{"formula": "TiN(100) (clean surface)", "case": "reaction MoCl5 → MoCl4* + Cl* at a full inhibitor layer of 1-hexyne (bound by BuCCH → C6H9* + ½ H2; 5.6 per nm²), less one molecule per cell,, 1.78 nm² cell, gas at 10 Pa", "xc": "transition-state theory on rev-vdW-DF2//r2SCAN+rVV10", "remark": "not checked against measurements; from a constrained structure, not a true saddle; other bonds change too; the adsorbed precursor is ionized, so this holds only at about one per cell; the inhibitors move aside, over an unknown barrier; the top may be a constrained point on the way into the layer; with estimated vibrations", "log10 of the site-normalized net reaction rate in s⁻¹ at 250 °C, with competing channels neglected": 4.0, "log10 of the site-normalized net reaction rate in s⁻¹ at 400 °C, with competing channels neglected": 3.2, "log10 of the site-normalized net reaction rate in s⁻¹ at 550 °C, with competing channels neglected": 2.5}
{"formula": "OH-terminated amorphous Al2O3 (7.2 OH nm⁻²)", "case": "reaction O-H* + MoF6 → O-MoF5* + HF at a full inhibitor layer of butylphosphonic acid (bound by BuPO3H2 + OH* → PC4H10O3* + H2O; 5.4 per nm²), less one molecule per cell,, 1.11 nm² cell, gas at 10 Pa", "xc": "transition-state theory on rev-vdW-DF2//r2SCAN+rVV10", "remark": "not checked against measurements; one patch of a glass that a learned potential made; the reference layer relaxed to a lower form; the slab has a lower form; with estimated vibrations", "log10 of the site-normalized net reaction rate in s⁻¹ at 250 °C, with competing channels neglected": -7.1, "log10 of the site-normalized net reaction rate in s⁻¹ at 400 °C, with competing channels neglected": -5.9, "log10 of the site-normalized net reaction rate in s⁻¹ at 550 °C, with competing channels neglected": -5.1}
{"formula": "clean copper (111) surface", "case": "reaction HfCpCl3 → HfCl3* + C5H5* (HfCpCl3 = trichloro(cyclopentadienyl)hafnium) at a full inhibitor layer of acetylacetone (enol) (bound by Hacac → C5H7O2* + ½ H2; 2.7 per nm²), 1.48 nm² cell, gas at 10 Pa", "xc": "transition-state theory on r2SCAN+rVV10", "remark": "not checked against measurements; from a constrained structure, not a true saddle; includes a rearrangement of the surface; the inhibitors move aside, over an unknown barrier; the product can fall back, so it assumes a further step that takes 1 s; with estimated vibrations", "log10 of the site-normalized net reaction rate in s⁻¹ at 150 °C, with competing channels neglected": -1.2, "log10 of the site-normalized net reaction rate in s⁻¹ at 250 °C, with competing channels neglected": -1.2, "log10 of the site-normalized net reaction rate in s⁻¹ at 350 °C, with competing channels neglected": -2.2}
{"formula": "β-Si3N4(0001) with mixed OH/NH termination (6.0 and 6.0 groups per nm², respectively)", "case": "reaction O-H* + SiMe2(NMe2)2 → O-SiMe2(NMe2)* + HNMe2 (SiMe2(NMe2)2 = bis(dimethylamino)dimethylsilane), 1.50 nm² cell, gas at 10 Pa", "xc": "transition-state theory on rev-vdW-DF2//r2SCAN+rVV10", "remark": "this method missed its lab check on sticking probabilities; a lower path may exist; the slab has a lower form", "log10 of the site-normalized net reaction rate in s⁻¹ at 150 °C, with competing channels neglected": -3.2, "log10 of the site-normalized net reaction rate in s⁻¹ at 250 °C, with competing channels neglected": -3.1, "log10 of the site-normalized net reaction rate in s⁻¹ at 350 °C, with competing channels neglected": -3.1, "log10 of the site-normalized net reaction rate in s⁻¹ at 450 °C, with competing channels neglected": -3.0}